Simulation summary

With PBEsol, we obtain for the (11-20) surface of ZrMoN2 [P-6m2] (7.5 Å film) a surface formation energy of 1.84 J/m^2.

With SevenNet-0 (machine-learned potential), we obtain for CoCuSi4(11-20) [R-3m] (thickness t = 3.8 Å) a surface formation energy of 1.01 J/m^2.

Calculations on IrCu(11-20) [R-3m] (thickness t = 4.0 Å) with PBEsol yield a surface formation energy of 2.69 J/m^2.

With MEAM (force field), we obtain for the (111) surface of NiCu2 [Fm-3m] (9.3 Å film) a surface formation energy of 0.94 J/m^2.

With PBEsol, we obtain for HfMoAs4(010) [Cm] (thickness t = 6.7 Å) a surface formation energy of 1.64 J/m^2.

Calculations on Zr2TiNbN4(010) [C2/m] (thickness t = 4.7 Å) with PET-MAD-S 1.6 (machine-learned potential) yield a surface formation energy of 2.80 J/m^2.

With MACE-MPA-0 (machine-learned potential), we obtain for the (001) surface of FeSb2 [Pnnm] (4.7 Å film) a surface formation energy of 0.88 J/m^2.

With LDA, we obtain for ScCu3In2O6(010) [C2/m] (thickness t = 4.9 Å) (remark: doubtful: it includes the strain energy of another functional's geometry) a surface formation energy of 1.17 J/m^2.

With PBE+D3, we obtain for the (100) surface of MgCd4SSe4 [Imm2] (8.5 Å film) (remark: doubtful: it includes the strain energy of another functional's geometry) a surface formation energy of 0.56 J/m^2.

With r2SCAN, we obtain for the (001) surface of CuS2 [Pa-3] (11.4 Å film) a surface formation energy of 0.30 J/m^2.

Calculations on face-centered cubic Zr(001) (thickness t = 11.2 Å) with PBEsol yield a surface formation energy of 1.58 J/m^2. Measurements on Zr (α (hcp), P63/mmc) find a mean surface energy of 1.9 J/m².

Calculations on zinc-blende ZnS(110) (thickness t = 9.5 Å) with LDA (remark: doubtful: it includes the strain energy of another functional's geometry) yield a surface formation energy of 0.76 J/m^2.

With r2SCAN, we obtain for the (0001) surface of hcp Cu [P63/mmc] (4.1 Å film) a surface formation energy of 1.53 J/m^2. In experiments on Cu (Fm-3m), the mean surface energy is 1.67 J/m² (near melting point).

Calculations on the (100) surface of PtPdSi [I-4m2] (8.1 Å film) with vdW-DF-cx (remark: doubtful: it includes the strain energy of another functional's geometry) yield a surface formation energy of 1.72 J/m^2.

With PW91, we obtain for FeNiB(010) [Ima2] (thickness t = 10.0 Å) (remark: doubtful: it includes the strain energy of another functional's geometry) a surface formation energy of 2.69 J/m^2.

Calculations on the (100) surface of CoNiB2 [C2/m] (10.8 Å film) with MACE-MPA-0 (machine-learned potential) yield a surface formation energy of 2.28 J/m^2.